Simulation summary

According to HSE06 hybrid DFT, a Mn dopant on a Hf site in monoclinic HfO$_2$ in P2$_1$/c, No. 14 (charge -2, spin 5/2, about C1 symmetry, nucleus: O with 3 Hf at 2.10 to 2.19 Å and 1 Mn at 2.22 Å, 2.22 Å from the atom with the most spin, mean of 2 alike) has an atomic p spin population ρ$_p$ (PAW sphere) of 0.014 electrons. According to HSE06 hybrid DFT, the complex formed by a vacant O site and an interstitial H atom in quartz (SiO$_2$) in P3$_2$21, No. 154 (charge 0, spin 1/2, about C1 symmetry, nucleus: O with 2 Si at 1.62 to 1.63 Å, 1.63 Å from the atom with the most spin) (remark: this charge is never the stable one) has an atomic p spin population ρ$_p$ (PAW sphere) of 0.049 electrons. At the HSE06 hybrid DFT level, O on N's site next to interstitial O in β-Si3N4 in P63/m (charge 0, spin 1/2, on the N site with 3 Si at a mean 1.73 Å, about Cs symmetry, nucleus: N with 3 Si at 1.77 Å, 2.22 Å from the atom with the most spin) shows an atomic p spin population ρ$_p$ (PAW sphere) of 0.203 electrons. At the HSE06 hybrid DFT level, C on O's site in alpha-Al2O3 in R-3c (charge 0, spin 1, about C2 symmetry, nucleus: O with 4 Al at 1.86 to 1.98 Å, 2.74 Å from the atom with the most spin, mean of 2 alike) shows an atomic p spin population ρ$_p$ (PAW sphere) of 0.028 electrons.